First-principles data

## RuCuAl$_{3}$ (I4mm), shear strain of +6.75% between the [110] and [001] directions
hybrid DFT (HSE06) results
calculated electronic band gap: 0.00 eV